Calculated properties

triclinic C16H12Ag2N8 (P-1) | r²SCAN+rVV10 | CBM effective mass: 8.30 mₑ
trigonal NaSrInF6 (P-31c) | DFT (r2SCAN) | CBM effective mass: 0.62 mₑ
rhombohedral GaNpCl4 (R-3m) | r²SCAN+rVV10 | CBM effective mass: 16.00 mₑ
orthorhombic vanadium(IV) selenide (VSe2) (Cmce) | r²SCAN+rVV10 | CBM effective mass: 1.30 mₑ